Zn₄SeS₃ [P-43m, cubic], point defect Fe_Zn, an ordered alloy; DD-RSH-CAM; nearest-neighbour Fe–S distance, charge state +1 2.31 angstrom; distance of the Fe atom from the lattice site, charge +1 0.00 angstrom; nearest-neighbour Fe–S distance, charge state 0 2.39 angstrom; distance of the Fe atom from the lattice site, charge 0 0.04 angstrom